Calculated properties

## lithium barium magnesium silicide Li<sub>2</sub>BaMg<sub>2</sub>Si<sub>2</sub> (space group R-3m), (10-11) surface
RPBE results
adsorption energy of N by RPBE: 0.15 eV

## NiAs-type scandium monotelluride(10-10)
RPBE results
adsorption energy of N by RPBE: -1.15 eV

## scandium titanium cobalt silicide ScTiCo<sub>2</sub>Si<sub>2</sub> (space group P2<sub>1</sub>/m), (101) surface
RPBE results
adsorption energy of N by RPBE: -0.94 eV

## intermetallic LuZrGa<sub>4</sub>(001) (space group I-4m2)
RPBE results
adsorption energy of N by RPBE: -0.94 eV

## C15 Al<sub>2</sub>Ca (space group Fd-3m)
RPBE results
adsorption energy of N by RPBE: -1.11 eV

## scandium zirconium cobalt silicide ScZrCo<sub>2</sub>Si<sub>2</sub> (space group P2<sub>1</sub>/m), (10-1) surface
RPBE results
adsorption energy of N by RPBE: -1.30 eV

## barium gold bromide Ba<sub>4</sub>Au<sub>2</sub>Br (space group R-3m), (0001) surface
RPBE results
adsorption energy of N by RPBE: 0.07 eV

## In<sub>8</sub>Mg<sub>8</sub>Ni<sub>7</sub>Rh<sub>8</sub>Ru(112) (space group I-4m2)
RPBE results
adsorption energy of N by RPBE: -0.82 eV
adsorption energy of O by RPBE: -0.63 eV
adsorption energy of N less that of O by RPBE: -0.19 eV

## manganese iron silicide Mn<sub>2</sub>Fe<sub>7</sub>Si<sub>3</sub> (space group P3m1), (10-14) surface
RPBE results
adsorption energy of N by RPBE: -1.11 eV

## Mn2Ru3Sn (space group P-3m1), (0001) surface
RPBE results
adsorption energy of N by RPBE: -0.84 eV
adsorption energy of O by RPBE: -0.40 eV
adsorption energy of N less that of O by RPBE: -0.44 eV

## intermetallic CaOs<sub>2</sub>(0001) (space group P6<sub>3</sub>/mmc), slab: large
RPBE results
adsorption energy of N by RPBE: -0.85 eV
adsorption energy of O by RPBE: -1.12 eV
adsorption energy of N less that of O by RPBE: 0.27 eV

## FLa<sub>2</sub>N(0001) (space group R-3m)
RPBE results
adsorption energy of N by RPBE: -1.29 eV

## Sc2Co3Ga (space group P63/mmc), (0001) surface
RPBE results
adsorption energy of N by RPBE: -1.47 eV

## ScRuSi (space group P-62m), (11-21) surface
RPBE results
adsorption energy of N by RPBE: -1.10 eV

## C14 Be<sub>2</sub>Fe(11-20)
RPBE results
adsorption energy of N by RPBE: -1.78 eV

## VAl12 (space group P63/m), (0001) surface
RPBE results
adsorption energy of N by RPBE: -1.06 eV

## CaY6ThC10 (space group Pm), (001) surface
RPBE results
adsorption energy of N by RPBE: -1.06 eV

## Ta2Co3Ga (space group P63/mmc), (10-12) surface
RPBE results
adsorption energy of N by RPBE: -1.08 eV

## intermetallic Re<sub>3</sub>Co(0001) (space group R-3m)
RPBE results
adsorption energy of N by RPBE: -1.13 eV

## intermetallic Fe<sub>6</sub>RuRh(001) (space group Pmma), slab: large
RPBE results
adsorption energy of N by RPBE: -0.50 eV
adsorption energy of O by RPBE: 0.20 eV
adsorption energy of N less that of O by RPBE: -0.70 eV

## intermetallic CaNdTl<sub>2</sub>(100) (space group P4/mmm)
RPBE results
adsorption energy of N by RPBE: -0.79 eV

## plutonium manganese iron silicide Pu<sub>4</sub>MnFe<sub>3</sub>Si<sub>4</sub> (space group P-42m), (001) surface
RPBE results
adsorption energy of N by RPBE: -1.28 eV

## Ce<sub>2</sub>Co<sub>3</sub>FeSi<sub>4</sub>Y<sub>2</sub>(001) (space group Cmm2)
RPBE results
adsorption energy of N by RPBE: -1.14 eV

## chromium niobium oxide Cr<sub>2</sub>NbO<sub>3</sub> (space group P4/mmm), (100) surface
RPBE results
adsorption energy of N by RPBE: -1.80 eV

## cerium silicide Ce<sub>2</sub>Si<sub>3</sub> (space group Imm2), (001) surface
RPBE results
adsorption energy of N by RPBE: -0.99 eV

## lanthanum nickel selenide La<sub>2</sub>Ni<sub>2</sub>Se (space group R-3m), (01-15) surface
RPBE results
adsorption energy of N by RPBE: -1.00 eV

## tantalum tungsten boride TaWB<sub>2</sub> (space group C2/m)
RPBE results
remark: −1.33 eV and −0.90 eV on other faces
adsorption energy of N by RPBE: -1.14 eV

## BiSc4Te3 (space group I4/mmm), (100) surface
RPBE results
adsorption energy of N by RPBE: -0.13 eV

## intermetallic La<sub>2</sub>Rh<sub>2</sub>Al(100) (space group C2/c)
RPBE results
adsorption energy of N by RPBE: -1.12 eV

## Rh4Be3 (space group I4/mmm), (103) surface
RPBE results
adsorption energy of N by RPBE: -0.41 eV
adsorption energy of O by RPBE: -0.95 eV
adsorption energy of N less that of O by RPBE: 0.54 eV

## Sc4SiTe4 (space group I4/m), (001) surface, slab: large
RPBE results
adsorption energy of N by RPBE: -0.78 eV

## CN<sub>4</sub>Ti<sub>5</sub>(10-110) (space group R-3m)
RPBE results
adsorption energy of N by RPBE: 0.16 eV